At the PBEsol+SOC level, a thin film exposing the (0001) face of Au<sub>3</sub>Sb<sub>2</sub> (gold antimonide) (thickness t ≈ 8 Å) shows a density of electronic states g(E) within roughly 0.2 eV on either side of the Fermi level of 0.457 states/eV per atom. According to GGA-PBEsol, the (110) surface plane of Mg-La-Ag-In compound MgLaAgIn in F-43m, cubic (10.3 Å slab) (remark: doubtful) has a density of electronic states g(E) within roughly 0.2 eV on either side of the Fermi level of 0.660 states/eV per atom. At the GGA-PBEsol level, a thin film exposing the (100) face of Au-Ag compound Au<sub>8</sub>Ag<sub>3</sub> (around 13 Å thick, {510} surface in the parent cubic setting, substitutional Pt on the outermost Au sites) shows a density of electronic states g(E) within roughly 0.2 eV on either side of the Fermi level of 0.314 states/eV per atom. At the r2SCAN+D3(BJ) level, the (10-10) surface plane of YZrP<sub>2</sub> (yttrium zirconium phosphide) in R-3m, rhombohedral (7.7 Å slab) shows a density of electronic states g(E) within roughly 0.2 eV on either side of the Fermi level of 0.631 states/eV per atom. According to HSE, the (100) surface plane of Mg-Sn compound Mg<sub>7</sub>Sn in I4/mmm, tetragonal (4.5 Å slab) (remark: doubtful) has a density of electronic states g(E) within roughly 0.2 eV on either side of the Fermi level of 0.538 states/eV per atom. According to HSE, the Nb-W compound Nb<sub>4</sub>W<sub>5</sub> in I4/mmm, tetragonal has a density of electronic states g(E) within roughly 0.2 eV on either side of the Fermi level of 0.509 states/eV per atom. At the HSE level, the (100) surface plane of Ag-Zn-Ga compound Ag<sub>2</sub>Zn<sub>3</sub>Ga<sub>2</sub> in C2/m, monoclinic (13.0 Å slab) (remark: doubtful) shows a density of electronic states g(E) within roughly 0.2 eV on either side of the Fermi level of 0.295 states/eV per atom. At the r²SCAN level, the (10-10) surface of Sc2AuAl3 in P63/mmc (4.6 Å film) shows a density of electronic states g(E) within roughly 0.2 eV on either side of the Fermi level of 0.923 states/eV per atom. At the r2SCAN+D3(BJ) level, tin arsenide (10-10) in P6<sub>3</sub>/mmc, hexagonal (6.9 Å slab) (remark: doubtful) shows a density of electronic states g(E) within roughly 0.2 eV on either side of the Fermi level of 0.372 states/eV per atom. At the r²SCAN level, the (110) surface plane of Rh-Co-Ni compound RhCo<sub>2</sub>Ni in P4mm, tetragonal (3.6 Å slab) shows a density of electronic states g(E) within roughly 0.2 eV on either side of the Fermi level of 0.887 states/eV per atom, a spin polarization P close to the Fermi level of -62.70 % and a largest on-site spin moment of 2.137 μ_B. At the HSE level, the Ru-Rh compound RuRh<sub>2</sub> in I4/mmm, tetragonal shows a density of electronic states g(E) within roughly 0.2 eV on either side of the Fermi level of 0.740 states/eV per atom and an average Fermi velocity of 6.955 10⁵ m/s. According to LDA, the Zr-In compound ZrIn<sub>3</sub> in I4/mmm, tetragonal has a density of electronic states g(E) within roughly 0.2 eV on either side of the Fermi level of 0.363 states/eV per atom and an average Fermi velocity of 6.282 10⁵ m/s. At the r²SCAN level, the (10-10) surface of Au6GeBi2 in P-3m1 (10.1 Å film) shows a density of electronic states g(E) within roughly 0.2 eV on either side of the Fermi level of 0.333 states/eV per atom. According to HSE12s, the (101) surface plane of Ti-Rh-Pd compound Ti<sub>4</sub>RhPd in P4/mmm, tetragonal (11.6 Å slab) has a density of electronic states g(E) within roughly 0.2 eV on either side of the Fermi level of 0.561 states/eV per atom. At the GGA-PBEsol level, the (111) surface plane of Cs<sub>2</sub>TcBr<sub>6</sub> (cesium technetium bromide) in Fm-3m, cubic (12.1 Å slab) shows a density of electronic states g(E) within roughly 0.2 eV on either side of the Fermi level of 1.457 states/eV per atom. At the r2SCAN+D3(BJ)-ATM level, the (110) surface of Zr4AgZn in P4/mmm (6.9 Å film) shows a density of electronic states g(E) within roughly 0.2 eV on either side of the Fermi level of 1.212 states/eV per atom. At the LDA level, the Ta-Mo compound Ta<sub>5</sub>Mo<sub>3</sub> in C2/m, monoclinic shows a density of electronic states g(E) within roughly 0.2 eV on either side of the Fermi level of 0.795 states/eV per atom. According to HSE03, the (11-20) surface of TaWN2 in P3m1 (6.0 Å film) (remark: doubtful: the cells may differ in a second way, such as a distortion that only some of them made, so their differences needn't come from the stated change) has a density of electronic states g(E) within roughly 0.2 eV on either side of the Fermi level of 0.308 states/eV per atom. At the r²SCAN level, the (110) surface of SrCd2 in Imma (4.3 Å film) (remark: doubtful) shows a density of electronic states g(E) within roughly 0.2 eV on either side of the Fermi level of 0.496 states/eV per atom. According to GGA-PBEsol, the (10-10) surface plane of Hf-Zr-Ti compound Hf<sub>6</sub>ZrTi<sub>2</sub> in P6/mmm, hexagonal (4.2 Å slab) has a density of electronic states g(E) within roughly 0.2 eV on either side of the Fermi level of 2.099 states/eV per atom. According to GGA-PBEsol, a sheet of GaAl3N3Sb in P3m1 (2 layers) (remark: doubtful) has a density of electronic states g(E) within roughly 0.2 eV on either side of the Fermi level of 0.206 states/eV per atom. At the GGA-PBEsol level, the (10-10) surface of Y2PtAs2 in P63mc (14.7 Å film) shows a density of electronic states g(E) within roughly 0.2 eV on either side of the Fermi level of 0.435 states/eV per atom. According to GGA-PBEsol, body-centered cubic vanadium (11-20) (10.7 Å slab) has a density of electronic states g(E) within roughly 0.2 eV on either side of the Fermi level of 1.618 states/eV per atom. At the GGA-PBEsol level, the (11-20) surface plane of BaPdP (barium palladium phosphide) in P-6m2, hexagonal (6.2 Å slab) shows a density of electronic states g(E) within roughly 0.2 eV on either side of the Fermi level of 0.969 states/eV per atom.